DFT results

Calculations on the dissociation of an isolated TaClBr3 molecule into TaClBr2 and Br⁻ upon capture of a free electron with CCSD(T)//ωB97X-D3(BJ) (remark: not checked against measurements; a ground state's spin is unsure) yield a thermochemical threshold at 0 K of 0.49 eV.
Calculations on an O atom (bonded to 1 In and 2 Ga at 1.86 to 2.19 Å) in low-density amorphous InGaZnO4 (5.53 g/cm³) (quenched, defect-free, sample ID 3) with HSE06 on r2SCAN geometries (remark: such values missed their lab check; a learned potential made the glass) yield an oxygen-17 quadrupolar coupling C_Q of 5.47 MHz.
With RPBE//rev-vdW-DF2, we obtain for the reaction MoO(acac)2* → MoO(acac)* + acac* on Mo(321) (acac: acetylacetonate) (remark: this method puts whole depositions too far uphill) a reaction energy relative to isolated adsorbed species, without coadsorbate interactions of -1.66 eV.
With HSE06 on r2SCAN geometries, we obtain for a Ga atom (bonded to 4 O; 2.97 Å from the defect) at interstitial H (charge +1; as a hydroxyl; nearest metals Zn at 2.4 Å, Zn at 2.6 Å, In at 2.7 Å, In at 2.7 Å and In at 2.8 Å) in amorphous indium gallium zinc oxide with an atomic ratio of In:Ga:Zn = 2:2:1 (remark: such values missed their lab check; a learned potential made the glass) a ⁷¹Ga quadrupolar coupling constant C_Q of 14.2 MHz.
Calculations on CH3OH on the mixed nitrogen/titanium-terminated TiN (100) surface with RPBE//rev-vdW-DF2 (remark: the same calculation in rev-vdW-DF2 missed its lab check) yield a surface binding energy of the adsorbate, Eb (negative if bound) of -0.14 eV and a formation energy (gas-phase references: CH4, H2O, H2) of 1.14 eV.
Calculations on the aluminum monovacancy (V_Al) in zinc-blende AlSb (defects of charge -3 at 1×10²⁰ cm⁻³, 300 K, single-mode relaxation time approximation, no scattering by free electrons or holes) with PBEsol (partly with r2SCAN force constants) + T-matrix and Boltzmann transport (remark: the same calculation in r2SCAN missed its lab check on dopants that give free carriers; the defect's scattering is probably a little low; the change in the bonds probably reaches beyond the atoms calculated; from a small supercell, whose images affect the defect strongly; a lower structure may have been missed; this charge state may not be the stable one) yield a frequency below which phonons carry 50% of the heat of 0.84 THz and a phonon MFP Λ at κ_cum/κL = 50% of 530 nm.
Calculations on an O atom (bonded to 4 In; 3.21 Å from the defect) at an O vacancy holding two H (charge +2; as one H on metal and a hydroxyl; the missing O was bonded to 3 In and 1 Zn; nearest metals In at 2.0 Å, Zn at 2.1 Å, In at 2.3 Å, In at 2.7 Å and Ga at 3.1 Å) in amorphous indium gallium zinc oxide with an atomic ratio of In:Ga:Zn = 4:2:3 with r²SCAN (remark: not checked against measurements; a learned potential made the glass; without the cell's charged background, about 0.2 eV higher per unit of positive charge; with the core hole its sign may differ) yield a ΔEB(O 1s, initial state) with respect to the pristine-film O average of 0.80 eV and an initial-state O 1s core-level shift (CLS) from the same atom's binding energy in the pristine structure of 0.45 eV.
With r2SCAN + harmonic transition-state theory, we obtain for a Si dangling bond with mixed back-bonding (two C, one N) near nitrided-SiO2-covered 4H-SiC(11-20) (0.6 Å into the 4H-SiC from interface 1, total charge +1, reaction: among the atoms of Si-H, a step that forms C-H) (remark: one path at one site in one model; a more direct path may be much lower; the end is hardly a minimum; the end differs between HSE06 and r2SCAN; only H's modes are counted, with one too many at the saddle; no tunnelling; the same calculation in HSE06 missed its lab check) a hydrogen/deuterium rate ratio of the back reaction at 125 °C of 1.0 and a hydrogen/deuterium rate ratio of the back reaction at 400 °C of 1.0.
With scalar-relativistic MP2, we obtain for the germanium–krypton neutral-atom pair in isolation (lowest potential curve found, separated-atom asymptote set to zero) (remark: not checked against measurements) a potential energy of interaction with the atoms 0.8 Å apart of 342.7 eV, a potential energy of interaction with the atoms 0.9 Å apart of 213.0 eV, a potential energy of interaction with the atoms 1 Å apart of 138.7 eV, a potential energy of interaction with the atoms 1.1 Å apart of 92.91 eV, a potential energy of interaction with the atoms 1.2 Å apart of 63.00 eV and a potential energy of interaction with the atoms 1.3 Å apart of 42.90 eV.
With HSE06 on r2SCAN geometries, we obtain for an In atom (bonded to 6 O; 3.82 Å from the defect) at an O vacancy holding one H (charge +1; as H on metal; the missing O was bonded to 1 In and 3 Zn; nearest metals Zn at 1.7 Å, Zn at 1.9 Å, In at 2.2 Å, Zn at 2.5 Å and Ga at 3.6 Å) in amorphous In-Ga-Zn oxide (In:Ga:Zn = 1:1:4) (remark: such values missed their lab check, which had only other elements; a learned potential made the glass) a C_Q(¹¹⁵In) of 93 MHz.
Calculations on the gas-phase reaction Sc(OEt)3 → ScH(OEt)2 + MeCHO with r2SCAN-D4//PBE0-D3(BJ) (remark: not checked against measurements) yield a ΔH_rxn at 298 K of 247.7 kJ mol⁻¹.
Calculations on copper substituting for carbon in molybdenum carbide Mo2C (Pbcn) with r²SCAN yield a Cu Bader charge of -0.86 e, a magnetic moment on the Cu atom of 0.0 μB, an Ω_rel of 10.8 Å³, a d_min(Cu-Mo) of 2.30 angstrom and a d_min(Cu-C) of 2.98 angstrom.
With r2SCAN-D4//ωB97X-D3(BJ), we obtain for the gas-phase dissociation GaMe2(iBu) → GaMe(iBu) + CH3 (remark: not checked against measurements) a 0 K bond dissociation energy of 2.97 eV.
With GGA-PBEsol, we obtain for copper-vacancy-assisted migration of copper-site germanium in fcc Cu (path: the lowest for long-range travel) (remark: a rival form or path lies close; this method missed its lab check) a lowest principal value of the migration dipole tensor, P_saddle − ⟨P_ground⟩ with the ground state averaged over its orientations (positive when it dilates the lattice) of -0.6 eV, an intermediate principal component of the activation elastic dipole, saddle point minus orientation-averaged ground state (positive if it expands the crystal) of 0.4 eV and a maximum eigenvalue of the elastic dipole difference P_saddle − ⟨Pgs⟩, with ⟨ ⟩ the average over orientations (positive = expansive) of 5.7 eV.
Calculations on Ta(NH)F5* + H* → Ta(NH)F4* + HF* on the N-terminated ε-TaN(10-11) surface with harmonic transition-state theory on rev-vdW-DF2 (remark: this method missed its lab check on barriers; freeing the products takes more than this barrier; the barrier may be far too high, as the path may not begin at the reactant's lowest pose; only an estimate, as no saddle converged; a reactant or product has no intact minimum) yield a log10(kf/s⁻¹) at 200 °C, per site at unit coverages of -2.5, a log10(kf/s⁻¹) at 300 °C, per site at unit coverages of 0.1 and a log10(kf/s⁻¹) at 400 °C, per site at unit coverages of 2.0.
With PBEsol ΔSCF on HSE06 geometries, we obtain for a Ga atom (bonded to 3 O at 1.78 to 1.92 Å and 1 N at 1.97 Å; 2.5 Å from the defect's centre; 1.2 Å into the amorphous SiO2 from the interface at the N face (000-1) of GaN) at interstitial H (charge +1; 3.6 Å into the amorphous SiO2 from the interface at the N face (000-1) of GaN) in a stack of SiO2/GaN system (polar GaN orientations) (remark: atoms' shifts narrowly missed their lab check; one small model of the interface; includes this model's interface dipole) a Ga 2p core-level shift relative to the mean binding energy inside defect-free GaN of 1.01 eV, a Ga 2p core-level shift in the initial-state approximation, relative to the average for atoms inside the GaN in the absence of the defect of 0.29 eV and a Ga 2p core-level shift due to final-state screening, measured from the interior average of the GaN with the defect absent of 0.72 eV.
Calculations on an O atom (in C9H24HfN3O3; bonded to 2 O) of the adsorbed product of the step O-Hf(NEtMe)3* + O3 → O-Hf(NEtMe)2(NMeCHMe-OOOH)* (earlier: Hf(NEtMe)4 binds at O-H and loses NEtMe as HNEtMe) on silanol-terminated SiO2 (α-cristobalite, (101) face) with 4.9 single ≡Si–OH sites per nm² (surface coverage 0.61 nm⁻²) with r2SCAN ΔSCF on r2SCAN+rVV10 geometries (remark: its lab check passed, but had no case like this; the product may have lower forms) yield an initial-state part of BE(O 1s) − BE(substrate O 1s) of 3.18 eV.
With r²SCAN, we obtain for Al on Ga's site next to F on N's site in wurtzite GaN (P63mc) (charge +2) (remark: such values missed their lab check) a mean initial-state N 1s binding energy shift of 3 atoms at 2.3 Å from the defect centre, relative to the pristine crystal of 0.58 eV, an initial-state N 1s BE shift vs. pristine bulk (one atom, 3.1 Å from defect center) of 0.92 eV, a mean initial-state N 1s binding energy shift of 2 atoms at 3.4 Å from the defect centre, relative to the pristine crystal of 0.97 eV, an initial-state N 1s BE shift vs. pristine bulk (one atom, 3.9 Å from defect center) of 0.96 eV and a mean initial-state N 1s binding energy shift of 2 atoms at 4.2 Å from the defect centre, relative to the pristine crystal of 0.99 eV.
With GGA-PBEsol, we obtain for polar orthorhombic (Pca21) HfO2 with Sr on 3.12% of the cation sites and compensating vacancies on 1.56% of the O sites (stress-free, one quasi-random Hf31SrO63 cell) (remark: not checked against measurements) an average ion-clamped dielectric constant ε∞ of 5.08.
With ωB97M-V/C-PCM//B3LYP-D4, we obtain for the wet-etch step in which HF in water breaks the Si-N bond of the SiCN cluster model Si(NH2)3-N(CH3)SiH3 (3 additional explicit water molecules, 1 M etchant, associative mechanism) (remark: this method missed its lab check) a Gibbs free energy of association of the separated reactants into the reactant complex at 25 °C of 9.1 kJ mol⁻¹, a relative Gibbs energy of TS1 (Si-F formation, 25 °C, separated reactants taken as zero) of 27.7 kJ mol⁻¹, a G(first intermediate, adduct) − G(separated reactants) at 25 °C of -26.4 kJ mol⁻¹, a second-intermediate free energy referenced to the free reactants (adduct, 25 °C) of 17.0 kJ mol⁻¹, a relative Gibbs energy of the third transition state (hydrogen transfer, 25 °C, separated reactants = 0) of 23.3 kJ mol⁻¹ and a G_rel of the 3rd intermediate (adduct, T = 25 °C, zero at isolated reactants) of -2.3 kJ mol⁻¹.
With rev-vdW-DF2, we obtain for the reaction TiBr4* + Si* → TiBr3* + SiBr* on Si-terminated C49-TiSi2(021) (axes a < c < b) (remark: this method puts whole depositions too far uphill; the surface itself rearranges) a reaction energy relative to isolated adsorbed species, without coadsorbate interactions of -1.34 eV.
Calculations on 1,3-diisopropylimidazol-2-ylidene adsorbed on amorphous Al2O3 with 7.2×10¹⁴ OH/cm² (2.22 nm² surface unit cell) with transition-state theory on optB88-vdW//r2SCAN+rVV10 (remark: not checked against measurements; one patch of a glass that a learned potential made; the slab has a lower form) yield an Arrhenius activation energy of molecular desorption at 250 °C of 2.13 eV, a base-10 logarithm of the rate constant for desorption of the intact molecule in s⁻¹ at 150 °C of -6.4, a base-10 logarithm of the rate constant for desorption of the intact molecule in s⁻¹ at 250 °C of -1.5, a base-10 logarithm of the rate constant for desorption of the intact molecule in s⁻¹ at 350 °C of 1.8 and a base-10 logarithm of the rate constant for desorption of the intact molecule in s⁻¹ at 450 °C of 4.1.
With LAK on r2SCAN geometries, we obtain for an O atom (bonded to 3 Ga at 1.82 to 1.96 Å) in amorphous Ga2O3 (quenched, defect-free, sample ID 3) (remark: such values missed their lab check; a learned potential made the glass) an oxygen-17 quadrupolar coupling C_Q of 4.66 MHz.
With ωB97X-D3(BJ), we obtain for the precursor complex in the gas-phase ligand metathesis of TaF5 with SiH(CH3)3 giving TaHF4 and SiF(CH3)3 (total electron spin 0) a molar entropy at 298 K and 1 bar referenced to the isolated reactants of -148.5 J/(mol K), a r(Ta–Si) for the extra bond linking the two reactants of 3.35 angstrom, a Ta-Si Mayer bond order (extra bond between the reactants) of 0.13 and a sum of Hirshfeld charges on the atoms of the first reactant of -0.19 e.